Calculated properties

amorphous Ta19.2Ba7.5Si5.9O67.4 by r2SCAN+rVV10 (remark: a learned potential made the glass) -> vibrational specific heat (harmonic, T = 500 K) 0.376 kJ/(kg K), vibrational specific heat (harmonic, T = 600 K) 0.391 kJ/(kg K)
amorphous Ta26.9Pb3O70.1 by r2SCAN+rVV10 (remark: a learned potential made the glass) -> vibrational specific heat (harmonic, T = 500 K) 0.333 kJ/(kg K), vibrational specific heat (harmonic, T = 600 K) 0.345 kJ/(kg K)
amorphous germanium-silicon-tellurium (11 at.% Ge, 23 at.% Si and 66 at.% Te) by r2SCAN+rVV10 (remark: a learned potential made the glass) -> vibrational specific heat (harmonic, T = 100 K) 0.175 kJ/(kg K), vibrational specific heat (harmonic, T = 150 K) 0.205 kJ/(kg K), vibrational specific heat (harmonic, T = 200 K) 0.221 kJ/(kg K), vibrational specific heat (harmonic, T = 250 K) 0.231 kJ/(kg K), vibrational specific heat (harmonic, T = 300 K) 0.237 kJ/(kg K), vibrational specific heat (harmonic, T = 400 K) 0.243 kJ/(kg K)
amorphous In78Al13Mg9 oxide by r2SCAN+rVV10 (remark: a learned potential made the glass) -> vibrational specific heat (harmonic, T = 500 K) 0.466 kJ/(kg K), vibrational specific heat (harmonic, T = 600 K) 0.481 kJ/(kg K)
amorphous B19.9Si13.4Ca5O61.7 by r2SCAN+rVV10 (remark: a learned potential made the glass; the cells have voids) -> vibrational specific heat (harmonic, T = 100 K) 0.306 kJ/(kg K), vibrational specific heat (harmonic, T = 150 K) 0.457 kJ/(kg K), vibrational specific heat (harmonic, T = 200 K) 0.587 kJ/(kg K), vibrational specific heat (harmonic, T = 250 K) 0.699 kJ/(kg K), vibrational specific heat (harmonic, T = 300 K) 0.795 kJ/(kg K), vibrational specific heat (harmonic, T = 400 K) 0.947 kJ/(kg K)
amorphous Co74Fe11Y10B5 by r2SCAN meta-GGA (remark: a learned potential made the glass) -> vibrational specific heat (harmonic, T = 100 K) 0.238 kJ/(kg K), vibrational specific heat (harmonic, T = 150 K) 0.313 kJ/(kg K), vibrational specific heat (harmonic, T = 200 K) 0.352 kJ/(kg K), vibrational specific heat (harmonic, T = 250 K) 0.374 kJ/(kg K), vibrational specific heat (harmonic, T = 300 K) 0.387 kJ/(kg K), vibrational specific heat (harmonic, T = 400 K) 0.401 kJ/(kg K)
amorphous SiN0.124 (2.247 g/cm3) by r2SCAN+rVV10 (remark: a learned potential made the glass) -> vibrational specific heat (harmonic, T = 100 K) 0.287 kJ/(kg K), vibrational specific heat (harmonic, T = 150 K) 0.458 kJ/(kg K), vibrational specific heat (harmonic, T = 200 K) 0.584 kJ/(kg K), vibrational specific heat (harmonic, T = 250 K) 0.672 kJ/(kg K), vibrational specific heat (harmonic, T = 300 K) 0.733 kJ/(kg K), vibrational specific heat (harmonic, T = 400 K) 0.808 kJ/(kg K)
amorphous SiC:H (32 at.% Si, 63 at.% C and 5 at.% H, 2.462 g/cm3) by r2SCAN+rVV10 (remark: a learned potential made the glass) -> vibrational specific heat (harmonic, T = 500 K) 1.10 kJ/(kg K), vibrational specific heat (harmonic, T = 600 K) 1.19 kJ/(kg K)
amorphous Fe75P15C10 by r2SCAN meta-GGA (remark: a learned potential made the glass) -> vibrational specific heat (harmonic, T = 100 K) 0.244 kJ/(kg K), vibrational specific heat (harmonic, T = 150 K) 0.342 kJ/(kg K), vibrational specific heat (harmonic, T = 200 K) 0.399 kJ/(kg K), vibrational specific heat (harmonic, T = 250 K) 0.434 kJ/(kg K), vibrational specific heat (harmonic, T = 300 K) 0.457 kJ/(kg K), vibrational specific heat (harmonic, T = 400 K) 0.483 kJ/(kg K)
amorphous cobalt-iron-boron (82 at.% Co, 5 at.% Fe and 13 at.% B) by r2SCAN meta-GGA (remark: a learned potential made the glass) -> vibrational specific heat (harmonic, T = 500 K) 0.453 kJ/(kg K), vibrational specific heat (harmonic, T = 600 K) 0.460 kJ/(kg K)
amorphous Al22.1Si9.4Ta4.7O63.8 by r2SCAN+rVV10 (remark: a learned potential made the glass) -> vibrational specific heat (harmonic, T = 100 K) 0.191 kJ/(kg K), vibrational specific heat (harmonic, T = 150 K) 0.317 kJ/(kg K), vibrational specific heat (harmonic, T = 200 K) 0.426 kJ/(kg K), vibrational specific heat (harmonic, T = 250 K) 0.515 kJ/(kg K), vibrational specific heat (harmonic, T = 300 K) 0.587 kJ/(kg K), vibrational specific heat (harmonic, T = 400 K) 0.688 kJ/(kg K)
amorphous iron-nickel-boron-phosphorus (54 at.% Fe, 18 at.% Ni, 10 at.% B and 18 at.% P) by r2SCAN meta-GGA (remark: a learned potential made the glass) -> vibrational specific heat (harmonic, T = 500 K) 0.500 kJ/(kg K), vibrational specific heat (harmonic, T = 600 K) 0.508 kJ/(kg K)
amorphous Si24.1La11.1B1.9O53.5N9.4 by r2SCAN+rVV10 (remark: a learned potential made the glass) -> vibrational specific heat (harmonic, T = 500 K) 0.629 kJ/(kg K), vibrational specific heat (harmonic, T = 600 K) 0.664 kJ/(kg K)
amorphous iron-boron-carbon (73 at.% Fe, 22 at.% B and 5 at.% C) by r2SCAN meta-GGA (remark: a learned potential made the glass) -> vibrational specific heat (harmonic, T = 100 K) 0.228 kJ/(kg K), vibrational specific heat (harmonic, T = 150 K) 0.336 kJ/(kg K), vibrational specific heat (harmonic, T = 200 K) 0.404 kJ/(kg K), vibrational specific heat (harmonic, T = 250 K) 0.449 kJ/(kg K), vibrational specific heat (harmonic, T = 300 K) 0.479 kJ/(kg K), vibrational specific heat (harmonic, T = 400 K) 0.514 kJ/(kg K)
amorphous Hf53Y47 oxynitride with 10% N by r2SCAN+rVV10 (remark: a learned potential made the glass) -> vibrational specific heat (harmonic, T = 100 K) 0.139 kJ/(kg K), vibrational specific heat (harmonic, T = 150 K) 0.206 kJ/(kg K), vibrational specific heat (harmonic, T = 200 K) 0.257 kJ/(kg K), vibrational specific heat (harmonic, T = 250 K) 0.294 kJ/(kg K), vibrational specific heat (harmonic, T = 300 K) 0.320 kJ/(kg K), vibrational specific heat (harmonic, T = 400 K) 0.353 kJ/(kg K)
amorphous Al25.1Si10.1Zr2.3O62.5 by r2SCAN+rVV10 (remark: a learned potential made the glass) -> vibrational specific heat (harmonic, T = 500 K) 0.945 kJ/(kg K), vibrational specific heat (harmonic, T = 600 K) 0.998 kJ/(kg K)
amorphous Si81K13Ti6 oxide by r2SCAN+rVV10 (remark: a learned potential made the glass; the cells have voids) -> vibrational specific heat (harmonic, T = 100 K) 0.285 kJ/(kg K), vibrational specific heat (harmonic, T = 150 K) 0.427 kJ/(kg K), vibrational specific heat (harmonic, T = 200 K) 0.545 kJ/(kg K), vibrational specific heat (harmonic, T = 250 K) 0.643 kJ/(kg K), vibrational specific heat (harmonic, T = 300 K) 0.725 kJ/(kg K), vibrational specific heat (harmonic, T = 400 K) 0.851 kJ/(kg K)
amorphous Sn16Mg11.5Zr7.6Zn3.1O61.8 by r2SCAN+rVV10 (remark: a learned potential made the glass) -> vibrational specific heat (harmonic, T = 500 K) 0.549 kJ/(kg K), vibrational specific heat (harmonic, T = 600 K) 0.567 kJ/(kg K)
amorphous Ge27Si24Se26Te23 by r2SCAN+rVV10 (remark: a learned potential made the glass) -> vibrational specific heat (harmonic, T = 500 K) 0.317 kJ/(kg K), vibrational specific heat (harmonic, T = 600 K) 0.320 kJ/(kg K)
amorphous tungsten-copper-phosphorus (80 at.% W, 15 at.% Cu and 5 at.% P) by r2SCAN meta-GGA (remark: a learned potential made the glass) -> vibrational specific heat (harmonic, T = 500 K) 0.155 kJ/(kg K), vibrational specific heat (harmonic, T = 600 K) 0.156 kJ/(kg K)
melt-quenched amorphous 51ZrO2–28BaO–21TiO2 (mol%) by r2SCAN+rVV10 (remark: a learned potential made the glass) -> vibrational specific heat (harmonic, T = 500 K) 0.501 kJ/(kg K), vibrational specific heat (harmonic, T = 600 K) 0.516 kJ/(kg K)
amorphous La35.6Al4.4O60 by r2SCAN+rVV10 (remark: a learned potential made the glass) -> vibrational specific heat (harmonic, T = 500 K) 0.386 kJ/(kg K), vibrational specific heat (harmonic, T = 600 K) 0.394 kJ/(kg K)
amorphous LaScO3 by r2SCAN+rVV10 (remark: a learned potential made the glass) -> vibrational specific heat (harmonic, T = 500 K) 0.496 kJ/(kg K), vibrational specific heat (harmonic, T = 600 K) 0.508 kJ/(kg K)
amorphous germanium-arsenic-tellurium-selenium (19 at.% Ge, 27 at.% As, 40 at.% Te and 14 at.% Se) by r2SCAN+rVV10 (remark: a learned potential made the glass) -> vibrational specific heat (harmonic, T = 100 K) 0.192 kJ/(kg K), vibrational specific heat (harmonic, T = 150 K) 0.223 kJ/(kg K), vibrational specific heat (harmonic, T = 200 K) 0.237 kJ/(kg K), vibrational specific heat (harmonic, T = 250 K) 0.244 kJ/(kg K), vibrational specific heat (harmonic, T = 300 K) 0.249 kJ/(kg K), vibrational specific heat (harmonic, T = 400 K) 0.253 kJ/(kg K)
amorphous Sn23.2Zn7.4Al6.3O63.2 by r2SCAN+rVV10 (remark: a learned potential made the glass) -> vibrational specific heat (harmonic, T = 100 K) 0.170 kJ/(kg K), vibrational specific heat (harmonic, T = 150 K) 0.257 kJ/(kg K), vibrational specific heat (harmonic, T = 200 K) 0.326 kJ/(kg K), vibrational specific heat (harmonic, T = 250 K) 0.379 kJ/(kg K), vibrational specific heat (harmonic, T = 300 K) 0.418 kJ/(kg K), vibrational specific heat (harmonic, T = 400 K) 0.469 kJ/(kg K)
amorphous Si82Zr18 oxynitride with 67% N by r2SCAN+rVV10 (remark: a learned potential made the glass) -> vibrational specific heat (harmonic, T = 500 K) 0.804 kJ/(kg K), vibrational specific heat (harmonic, T = 600 K) 0.858 kJ/(kg K)
amorphous Si23.7Ba14.5O61.8 by r2SCAN+rVV10 (remark: a learned potential made the glass) -> vibrational specific heat (harmonic, T = 500 K) 0.570 kJ/(kg K), vibrational specific heat (harmonic, T = 600 K) 0.599 kJ/(kg K)
amorphous Al53Si47 oxide by r2SCAN+rVV10 (remark: a learned potential made the glass) -> vibrational specific heat (harmonic, T = 100 K) 0.253 kJ/(kg K), vibrational specific heat (harmonic, T = 150 K) 0.414 kJ/(kg K), vibrational specific heat (harmonic, T = 200 K) 0.553 kJ/(kg K), vibrational specific heat (harmonic, T = 250 K) 0.668 kJ/(kg K), vibrational specific heat (harmonic, T = 300 K) 0.763 kJ/(kg K), vibrational specific heat (harmonic, T = 400 K) 0.902 kJ/(kg K)
amorphous silicon-arsenic-tellurium (15 at.% Si, 21 at.% As and 64 at.% Te) by r2SCAN+rVV10 (remark: a learned potential made the glass) -> vibrational specific heat (harmonic, T = 100 K) 0.178 kJ/(kg K), vibrational specific heat (harmonic, T = 150 K) 0.206 kJ/(kg K), vibrational specific heat (harmonic, T = 200 K) 0.220 kJ/(kg K), vibrational specific heat (harmonic, T = 250 K) 0.228 kJ/(kg K), vibrational specific heat (harmonic, T = 300 K) 0.233 kJ/(kg K), vibrational specific heat (harmonic, T = 400 K) 0.238 kJ/(kg K)
amorphous Si16Sb12Te49S23 by r2SCAN+rVV10 (remark: a learned potential made the glass) -> vibrational specific heat (harmonic, T = 100 K) 0.187 kJ/(kg K), vibrational specific heat (harmonic, T = 150 K) 0.219 kJ/(kg K), vibrational specific heat (harmonic, T = 200 K) 0.238 kJ/(kg K), vibrational specific heat (harmonic, T = 250 K) 0.249 kJ/(kg K), vibrational specific heat (harmonic, T = 300 K) 0.257 kJ/(kg K), vibrational specific heat (harmonic, T = 400 K) 0.266 kJ/(kg K)
amorphous In32.1Si6.6O61.3 by r2SCAN+rVV10 (remark: a learned potential made the glass) -> vibrational specific heat (harmonic, T = 100 K) 0.174 kJ/(kg K), vibrational specific heat (harmonic, T = 150 K) 0.251 kJ/(kg K), vibrational specific heat (harmonic, T = 200 K) 0.311 kJ/(kg K), vibrational specific heat (harmonic, T = 250 K) 0.355 kJ/(kg K), vibrational specific heat (harmonic, T = 300 K) 0.388 kJ/(kg K), vibrational specific heat (harmonic, T = 400 K) 0.431 kJ/(kg K)
amorphous arsenic-tellurium-selenium (14 at.% As, 27 at.% Te and 59 at.% Se) by r2SCAN+rVV10 (remark: a learned potential made the glass) -> vibrational specific heat (harmonic, T = 100 K) 0.207 kJ/(kg K), vibrational specific heat (harmonic, T = 150 K) 0.237 kJ/(kg K), vibrational specific heat (harmonic, T = 200 K) 0.251 kJ/(kg K), vibrational specific heat (harmonic, T = 250 K) 0.258 kJ/(kg K), vibrational specific heat (harmonic, T = 300 K) 0.262 kJ/(kg K), vibrational specific heat (harmonic, T = 400 K) 0.266 kJ/(kg K)